First-principles data

Formula & Symmetry & Method & Calculated E$_{gap}$ [eV] \\
\hline
Ca$_{2}$Zr$_{2}$PbGeO$_{10}$ & No. 1 & HSE06 & 3.78 \\